First-principles data

tetragonal PdNi4Cu4(110) surface (I4/mmm, #139), 10.7 Å slab / r2SCAN+rVV10 / net moment: 0.32 μB/atom
monoclinic InGa5N5As (Cm, #8), Si dopant on a Ga site (site 2 of 5), 1 in every 15 substituted / HSE06 (remark: doubtful: it includes the strain energy of another functional's geometry) / substitution energy: 0.13 eV
Y3Cu2 (Cmmm), (100) surface, 4.4 Å film / MS0 / density of states within about 0.2 eV of the Fermi level: 1.312 states/eV per atom
Cd3AsCl2Br (Pm), neutral Br vacancy, 28-atom cell, from the pure elements / LDA (remark: doubtful: it includes the strain energy of another functional's geometry) / defect formation energy: 3.57 eV
MgLa2Y (C2/m), (100) surface, 5.2 Å film / r2SCAN / density of states within about 0.2 eV of the Fermi level: 1.500 states/eV per atom
monoclinic MgZn3SeTe3 (Cm, #8) / r2SCAN+D3(BJ) (remark: doubtful: it includes the strain energy of another functional's geometry) / energy of formation: -0.70 eV/atom
hexagonal Mg3RuPd2Sn3 (P-62m, #189) / r2SCAN / volume: 18.6 Å³/atom
tetragonal La2Rh4ZnGe3 (P-4m2, #115), neutral Rh antisite on the Ge site (5-fold site), 30-atom supercell, referenced to the pure elements / r2SCAN / defect formation energy: 1.93 eV
orthorhombic Hf5TaRu6(001) surface (Immm, #71), 20.3 Å slab / PBEsol / work function: 4.32 eV
triclinic ordered Ge0.125Si0.875 (P1, #1), P dopant on a Si site (site 6 of 14), 1 in every 28 substituted / PBEsol / substitution energy: 0.14 eV
tetragonal copper bismuth oxide (I4/mmm, #139), Al dopant on a Cu site, 1 in every 5 substituted / r2SCAN+D3(BJ)-ATM / substitution energy: -4.09 eV
rhombohedral Sr2ScBiO6(11-20) surface (R-3, #148), 5.8 Å slab / HSEsol / calculated smallest direct gap: 3.062 eV
Ag8Ge (I4/mmm), (100) surface, 8.6 Å film / r2SCAN / work function: 4.22 eV
trigonal NbW6CN6 (P3m1, #156) / r2SCAN+rVV10 / energy of formation: -0.43 eV/atom
rhombohedral Ti2Ni2Zn3 (R-3m, #166) / MACE-MPA-0 (machine-learned potential) / lowest optical phonon at the zone centre (negative if imaginary): 90.97 cm⁻¹
NaAgN2O4 (Fdd2), neutral O vacancy (3-fold site), 32-atom cell / TPSS / calculated gap between filled and empty levels: 0.710 eV
monoclinic Ta2RuSi2 (C2/m, #12) / r2SCAN+D3(BJ)-ATM / calculated gap between filled and empty levels: 0.000 eV
tetragonal MgZr6Al (P4/mmm, #123), Sn dopant on an Al site, 1 in every 4 substituted / OFR2 / density of states within about 0.4 eV of the Fermi level: 0.961 states/eV per atom
orthorhombic CuAgSb2S4 (Pmn2_1, #31) / HSE06 / mean electron mass: 0.37 m_e
In4AlPSb4 (R3m) / r2SCAN / density of states within about 0.4 eV of the Fermi level: 0.041 states/eV per atom
tetragonal Ba3NiN2O (P4/mmm, #123), P dopant on an O site, 1 in every 4 substituted / HSE06 (remark: doubtful: it includes the strain energy of another functional's geometry) / substitution energy: 4.79 eV
Hf2Zr2SiC2 (Cmcm) / PBEsol / longitudinal speed of sound in a polycrystal: 5.931 km/s / transverse speed of sound in a polycrystal: 3.415 km/s / elastic Debye temperature: 453.5 K
tetragonal Hf4RuRh3 (I4/mmm, #139), Nb dopant on a Hf site, 1 in every 16 substituted / r2SCAN / substitution energy: 1.41 eV
hexagonal Ta2NbMoSe8 (P-6m2, #187), neutral Se vacancy defect (site 1 of 4), 36-atom simulation cell / r2SCAN / density of states within about 0.4 eV of the Fermi level: 0.597 states/eV per atom
RhNi3Se8 (P-3m1) / HSE06+D3(BJ) (remark: doubtful: it includes the strain energy of another functional's geometry) / energy of formation: -0.42 eV/atom
monoclinic In6TeSeF14 (Cm, #8) / r2SCAN+D3(BJ) (remark: doubtful: it includes the strain energy of another functional's geometry) / energy of formation: -2.32 eV/atom
tetragonal Pd2ZnIn (P4/mmm, #123), Hg dopant on an In site, 1 in every 8 substituted / r2SCAN+SOC (remark: doubtful: it includes the strain energy of another functional's geometry) / substitution energy: 0.46 eV
trigonal RbNaPb2As2(11-20) surface (P3m1, #156), 6.4 Å slab / AM05 (remark: doubtful: it includes the strain energy of another functional's geometry) / surface energy: 0.33 J/m2
trigonal Mg2CdZnSe4(11-20) surface (P3m1, #156), 4.2 Å slab / r2SCAN / surface energy: 0.36 J/m2
cubic ScAuZnIn (F-43m, #216), Cu dopant on a Zn site, 1 in every 8 substituted / PBEsol / density of states within about 0.4 eV of the Fermi level: 0.318 states/eV per atom
trigonal Y2SSeH2(11-20) surface (P-3m1, #164), 5.6 Å slab / HSE06 / calculated band gap: 2.61 eV
LaYIrGa, (010) film, about 10 Å thick (on the ordered crystal's own axes), with Sn for the outermost Ga / vdW-DF-C09 / work function: 2.75 eV